bare NiSi(010), in the setting Pnma, whose b is the shortest axis, N atom (bonded to N) of intact adsorbed N2, coverage 0.89 per nm² by PBEsol ΔSCF on r²SCAN+rVV10 geometries (remark: not checked against measurements; the thin slab distorts; the surface is metastable, as it has a lower form) → N 1s core-level shift vs. N-bonded N in gaseous N$_2$ (adsorbate-free surface work function added to the binding energy) -5.63 eV